Computed values

GGA-PBE predicts that NbSeCl$_3$ (P2/c, no. 13) has an atomic volume of 30.6 Å^3/atom.
r2SCAN meta-GGA gives Sn$_2$Ca (P-3m1, no. 164) an atomic volume of 30.4 Å^3/atom.
r2SCAN+U gives La4Mn2PdRhO12 (P-1) an atomic volume of 12.5 Å^3/atom.
r2SCAN meta-GGA gives Pt$_7$Pd$_3$Mn$_6$ (Pm-3m, no. 221) an atomic volume of 14.9 Å^3/atom.